Computed values

ordered ReAl0.5Ga0.5Si (space group Pmma, No. 51) by hybrid DFT (HSE06) → total-energy difference E − E(ordered P4mm) 5.418 meV/atom